First-principles data

* monoclinic Cu₂SeS₃ in Pm: r²SCAN mean atomic volume 17.2 Å³/atom